Calculated properties

adlayer of CH₃O on the Al termination of Ni₂Al₃(101̄1), slab area 1.21 × 10⁻¹⁴ cm² per cell; optB88-vdW//rev-vdW-DF2 (remark: not checked against measurements; the surface itself rearranges; at best metastable in rev-vdW-DF2; may be far too high, as forms that rebuild the surface were set aside); adsorbate formation energy, averaged over all adsorbates at 13.2/nm², with respect to CH₄(g), H₂O(g) and H₂(g) 0.34 eV
an adlayer of SiH on Rh(100), 1.16 nm² cell; r2SCAN+rVV10//rev-vdW-DF2 (remark: lies above a mixture of thinner and denser layers in rev-vdW-DF2); adsorbate formation energy averaged over the layer, 2.6 nm⁻², with chemical potentials set by SiH₄(g) and H₂(g) -2.84 eV